According to LDA on r²SCAN+rVV10 geometries, a free-standing (110) film of 8 cation layers cut from monoclinic (P21/c) Hf0.5Zr0.5O2 (Hf and Zr in alternate planes, with 1 × (O replaced by 2 Cl) on each face per 38 Å² cell) (remark: not checked against measurements) has a surface energy (mean of both faces, relative to the crystal and free HCl and H2O at 0 K) of 0.7 J/m^2, a formation energy relative to bulk monoclinic P21/c and gas-phase HCl and H2O at 0 K of 208.7 meV per cation, a parent bulk phase energy with the monoclinic (P21/c) bulk set to zero of 0.3 meV per cation, an E(products) − E(reactants) per O replaced by 2 Cl when the clean slab reacts with HCl and liberates H2O of -2.241 eV and a vacuum-level difference ΔE_vac between the two sides (absolute value) of 0.12 eV.